Simulation summary

When the vapor-phase conversion of VOCl₃ and Zn(C₂H₅)₂ into VO(C₂H₅)Cl₂ and Zn(C₂H₅)Cl by exchange of ligands is calculated with PBE0-D3(BJ)//ωB97X-D3(BJ) (remark: not checked against measurements), the Δ‡H at 298 K (singlet PES, referenced to separated reactants) is 9.0 kJ mol⁻¹.

When CF₃C(O)CC(O)CF(O)O/Cu(111) is calculated with optB88-vdW//rev-vdW-DF2 (remark: the same calculation in rev-vdW-DF2 missed its lab check), the energy of formation from H₂O(g), CH₄(g), HF(g) and H₂(g) is 10.51 eV.